Simulation summary

HSE06 gives a H-for-F substitution (next to 2 Ni and 1 Zn) in F8 Ni2 Sr1 Zn1 (space group Cmmm) (substitution level 1/32) (remark: doubtful: two programs disagree under PBEsol) a computed widest gap near the Fermi level of 4.990 eV and a computed gap between filled and empty levels of 4.990 eV.

optB88-vdW predicts that the (010) surface of Ba4Sr3Ca2 (space group C2/m) (6.7 Å film) (remark: doubtful: it includes the strain energy of another functional's geometry) has a surface energy of 0.39 J/m².